Calculated properties

According to r2SCAN+rVV10, SiF4 adsorbed on Si(100)-(2×1), with one H on each dimer atom (coverage 0.85 per nm², intact) has a closest nonbonded contact between adsorbate Si and surface H of 2.99 angstrom and a maximum change in Si–F bond length upon adsorption of 0.005 angstrom.